Computed values

## clean (-111)-oriented monoclinic ZrO2 surface, surface Zr atom (bonded to 6 O, and to 2 F of the adsorbate; 0.4 Å below the adsorbate-free surface's top heavy atom) beside reacted XeF2 (split into Xe (on Zr) and 2 × F (on Zr)), at a coverage of 0.75/nm²
HSE06 ΔSCF on r²SCAN+rVV10 geometries results
remark: its lab check passed, but had no case like this; its calibration, in a metal, may not carry over; other products may be lower; less sure for a transition metal in a compound
Zr 3d5/2 BE (vs. E_vac of the adsorbate-free surface, one-point calibration to experiment): 186.87 eV